DFT results

formula, symmetry, system, functional, result
InBP2, R3m, "(11-20) surface, 7.3 Å film", r2SCAN meta-GGA, calculated band gap 0.8 eV
1T-SnSe₂, -, "I(Se) defect, 1 in 18", PET-MAD-S 1.6+D3(BJ) (machine-learned potential), substitution energy -0.3 eV
tetragonal NaSn₅, P4̄2₁m, "Sb(Sn) defect (9-fold site), 1 in 20", r2SCAN meta-GGA, density of states within about 0.4 eV of the Fermi level 0.219 states/eV per atom
orthorhombic Ni₂Cu₃Ag, Amm2, -, DFT (PBEsol), mean distance from Ag to its 12 nearest neighbours 2.598 Å
Co2CSe, Pmn21, "(100) surface, 5.6 Å film", DFT (PBE), density of states within about 0.2 eV of the Fermi level 0.972 states/eV per atom
type-VIII clathrate Si, -, "P(Si) defect (site 2 of 4), 2.17% P", HSE06 hybrid DFT, largest spin moment on one atom 0.019 μB
orthorhombic Sn₃ZnO₄, Amm2, -, MACE-MPA-0+D3(BJ) (machine-learned potential), energy of formation -1.4 eV per atom
WMoO4, P-6m2, "neutral O interstitial, 24-atom cell", r2SCANh, calculated widest gap near the Fermi level 1.107 eV; calculated gap between filled and empty levels 1.107 eV